DFT results

SiOTe (Cmc2_1, No. 36) by r²SCAN+rVV10 → lowest optical phonon frequency at Γ 70 cm⁻¹, highest zone-centre vibrational frequency including the LO shift 1135 cm⁻¹
AgSb2Se3Cl (P2_1/m, No. 11) by r²SCAN+rVV10 → lowest optical phonon frequency at Γ 11 cm⁻¹, highest zone-centre vibrational frequency including the LO shift 221 cm⁻¹
KLuF4 (Cmcm, No. 63) by r²SCAN+rVV10 → lowest optical phonon frequency at Γ 6 cm⁻¹, highest zone-centre vibrational frequency including the LO shift 567 cm⁻¹
CsBi2ClF6 (Amm2, No. 38) by r²SCAN+rVV10 → lowest optical phonon frequency at Γ 25 cm⁻¹, highest zone-centre vibrational frequency including the LO shift 492 cm⁻¹, mean wavenumber of the polar vibrational modes 44 cm⁻¹
Th2PoTe (Fm-3m) by r2SCAN meta-GGA → lowest optical phonon frequency at Γ 93 cm⁻¹, frequency of the highest optical mode at q = 0 neglecting LO–TO splitting 111 cm⁻¹
SnBrF (Cmce) by r²SCAN+rVV10 → lowest optical phonon frequency at Γ 26 cm⁻¹, highest zone-centre vibrational frequency including the LO shift 418 cm⁻¹, minimum eigenvalue of the static dielectric tensor 14.62
As2TeS2 (P2_1/c, No. 14) by r²SCAN+rVV10 → lowest optical phonon frequency at Γ 21 cm⁻¹, highest zone-centre vibrational frequency including the LO shift 374 cm⁻¹
Ba4OI6 (P63mc) by r²SCAN+rVV10 → lowest optical phonon frequency at Γ 36 cm⁻¹, highest zone-centre vibrational frequency including the LO shift 318 cm⁻¹, mean wavenumber of the polar vibrational modes 87 cm⁻¹
RaSbO3 (Fm-3m, No. 225) by r²SCAN+rVV10 → lowest optical phonon frequency at Γ 89 cm⁻¹, highest zone-centre vibrational frequency including the LO shift 594 cm⁻¹, mean wavenumber of the polar vibrational modes 135 cm⁻¹
CsBiSnSe3 (P3m1) by r²SCAN+rVV10 → lowest optical phonon frequency at Γ 39 cm⁻¹, highest zone-centre vibrational frequency including the LO shift 178 cm⁻¹
Bi(TeO3)F (P2_1, No. 4) by r²SCAN+D4 → lowest optical phonon frequency at Γ 67 cm⁻¹, highest zone-centre vibrational frequency including the LO shift 785 cm⁻¹, minimum eigenvalue of the static dielectric tensor 13.80
MgZrRhTl (F-43m, No. 216) by r²SCAN+rVV10 → lowest optical phonon frequency at Γ 133 cm⁻¹, highest zone-centre vibrational frequency including the LO shift 294 cm⁻¹
monoclinic Ga2O3 by r²SCAN+rVV10 → lowest optical phonon frequency at Γ 111 cm⁻¹, highest zone-centre vibrational frequency including the LO shift 796 cm⁻¹, minimum eigenvalue of the static dielectric tensor 9.89
K2TeS2 (Imm2) by r²SCAN+rVV10 → lowest optical phonon frequency at Γ 70 cm⁻¹, highest zone-centre vibrational frequency including the LO shift 322 cm⁻¹
LiSrP (P-6m2, No. 187) by r²SCAN+rVV10 → lowest optical phonon frequency at Γ 136 cm⁻¹, highest zone-centre vibrational frequency including the LO shift 469 cm⁻¹, mean wavenumber of the polar vibrational modes 150 cm⁻¹
matlockite-type BiOCl by r²SCAN+D4 → lowest optical phonon frequency at Γ 68 cm⁻¹, highest zone-centre vibrational frequency including the LO shift 541 cm⁻¹, minimum eigenvalue of the static dielectric tensor 11.23
HgV2O6 (P-1, No. 2) by r²SCAN+rVV10 → lowest optical phonon frequency at Γ 70 cm⁻¹, highest zone-centre vibrational frequency including the LO shift 1056 cm⁻¹, minimum eigenvalue of the static dielectric tensor 7.67
RbBF4 (I4_1/amd, No. 141) by r²SCAN+rVV10 → lowest optical phonon frequency at Γ 21 cm⁻¹, highest zone-centre vibrational frequency including the LO shift 1165 cm⁻¹
delafossite AgTaN2 (R-3m, No. 166) by r²SCAN+rVV10 → lowest optical phonon frequency at Γ 55 cm⁻¹, highest zone-centre vibrational frequency including the LO shift 756 cm⁻¹
Ga3IrSeS2 (Cm, No. 8) by r²SCAN+rVV10 → lowest optical phonon frequency at Γ 106 cm⁻¹, highest zone-centre vibrational frequency including the LO shift 380 cm⁻¹
Hg2SnBr6 (C2/m, No. 12) by r²SCAN+rVV10 → lowest optical phonon frequency at Γ 16 cm⁻¹, highest zone-centre vibrational frequency including the LO shift 208 cm⁻¹
Ag2ZnCl4 (I-42m) by r²SCAN+rVV10 → lowest optical phonon frequency at Γ 22 cm⁻¹, highest zone-centre vibrational frequency including the LO shift 307 cm⁻¹, mean wavenumber of the polar vibrational modes 31 cm⁻¹
CdCl2-type CdBr2 by r²SCAN+D4 → lowest optical phonon frequency at Γ 79 cm⁻¹, highest zone-centre vibrational frequency including the LO shift 181 cm⁻¹, minimum eigenvalue of the static dielectric tensor 4.14
Na2TeI2Cl4 (C2/m, No. 12) by r²SCAN+rVV10 → lowest optical phonon frequency at Γ 37 cm⁻¹, highest zone-centre vibrational frequency including the LO shift 277 cm⁻¹
RuSi4P4 (P1) by r²SCAN+rVV10 → lowest optical phonon frequency at Γ 202 cm⁻¹, highest zone-centre vibrational frequency including the LO shift 536 cm⁻¹
LaIO4 (Cc, No. 9) by r²SCAN+rVV10 → lowest optical phonon frequency at Γ 40 cm⁻¹, highest zone-centre vibrational frequency including the LO shift 812 cm⁻¹, minimum eigenvalue of the static dielectric tensor 15.56
KB2F7 (C2, No. 5) by r²SCAN+rVV10 → lowest optical phonon frequency at Γ 59 cm⁻¹, highest zone-centre vibrational frequency including the LO shift 1306 cm⁻¹
YGa2 (P6/mmm, No. 191) by r2SCAN meta-GGA → lowest optical phonon frequency at Γ 51 cm⁻¹, frequency of the highest optical mode at q = 0 neglecting LO–TO splitting 275 cm⁻¹
Ca2CdAs2 (Cmc2_1, No. 36) by r²SCAN+rVV10 → lowest optical phonon frequency at Γ 71 cm⁻¹, highest zone-centre vibrational frequency including the LO shift 254 cm⁻¹
hexagonal GaTe (P63/mmc) by r²SCAN+rVV10 → lowest optical phonon frequency at Γ 17 cm⁻¹, highest zone-centre vibrational frequency including the LO shift 288 cm⁻¹
ordered CuTe0.5S1.5 (Cc, No. 9) by r²SCAN+rVV10 → lowest optical phonon frequency at Γ 46 cm⁻¹, highest zone-centre vibrational frequency including the LO shift 344 cm⁻¹
TlHgBr3 (Pnma) by r²SCAN+rVV10 → lowest optical phonon frequency at Γ 18 cm⁻¹, highest zone-centre vibrational frequency including the LO shift 200 cm⁻¹, mean wavenumber of the polar vibrational modes 44 cm⁻¹